| crystal | symmetry | case | theory | remark | energy of the lowest plasmon by DMFT, for the best-conducting or the mean polarisation [eV] |
|---|---|---|---|---|---|
| Ir2YO6 | #162 | - | r²SCAN+DMFT at 600 K with no U on the anions, paramagnetic | as a metal, which may be false | 1.35 |
| IrMgO4 | #13 | double counting: following, bands: r2scan, kelvin: 600, wavelength: 633 | r²SCAN+DMFT at 600 K with a U on the anions, paramagnetic | as a metal, which may be false | 1.54 |
| Sc5Ti3N8 | R-3m | - | r²SCAN+DMFT at 600 K with no U on the anions, paramagnetic | - | 1.84 |